First-principles data

compound	space group	functional	result
MgGeIrO$_6$	P$\bar{3}$1c, No. 163	DFT-r2SCAN	electron density of states mass 2.3 m_e; effective density of conduction states at 300 K 8.6e+19 per cm³; distance to the next conduction band of its spin 0.00 eV; hole mass 3.1 m_e; hole density of states mass 5.0 m_e; effective density of valence states at 300 K 2.8e+20 per cm³
Li$_4$MnVW$_2$O$_{12}$	P1, No. 1	r2SCAN+U	electron mass (at 20° from [110]) 0.55 m_e; electron mass (at 23° from [1−10]) 0.65 m_e
Ag$_4$Sb	I4/m, No. 87	DFT-r2SCAN	states at Fermi level with spin-orbit coupling 0.29 per eV per atom
AlSnSe2	I4/mcm	r2SCAN+rVV10	width of hyperbolic range 0.63 eV; mean interband ε2 from 800 to 2500 nm 5.6
WGa$_{12}$Al$_6$	R$\bar{3}$, No. 148	DFT-r2SCAN	volume 17.7 Å³ per atom
MnSn(PO$_4$)$_2$	P2$_1$/m, No. 11	r2SCAN+U	electrons per atom (filled shells, Mn 3d) 5.2; band centre from the valence band top (filled shells, Mn 3d) -2.18 eV; electrons per atom (filled shells, Sn 5s) 0.6; band centre from the valence band top (filled shells, Sn 5s) -9.45 eV; electrons per atom (filled shells, Sn 5p) 0.9; band centre from the valence band top (filled shells, Sn 5p) -6.89 eV
CaLaAg$_3$	Cmcm, No. 63	DFT-r2SCAN	bulk modulus 49 GPa
Ni$_2$InSnO$_6$	R3, No. 146	DFT-HSE06	calculated gap of one spin 4.00 eV
Ti5Fe4Ir	P4/mmm	DFT-r2SCAN	resistivity times mean free path along worst axis 16.0 ×10⁻¹⁶ Ω m²; spin polarisation of current 65 %
Pb$_{15}$TiO$_{17}$	Pmm2, No. 25	r2SCAN+rVV10	bulk modulus 39 GPa
wurtzite BeS	P63mc	DFT-r2SCAN	elastic constant (C11) 196 GPa; elastic constant (C12) 55.3 GPa; elastic constant (C13) 36.3 GPa; elastic constant (C33) 226 GPa; elastic constant (C44) 58.2 GPa
CuCoSe$_4$	P2/m, No. 10	DFT-r2SCAN	nearest neighbours (Cu–Se) 2.36 Å; nearest neighbours (Co–Se) 2.37 Å